Computed values

According to r2SCAN+rVV10, Bi2ZnMg2 [Ibam, No. 72] has a density of states at the Fermi level with spin-orbit coupling of 0.23 per eV per atom.
At the r²SCAN level, Pt3Ni2Ta3 [Immm, No. 71] shows a density of states at the Fermi level with spin-orbit coupling of 0.82 per eV per atom and a cohesive energy with SOC of 6.42 eV/atom.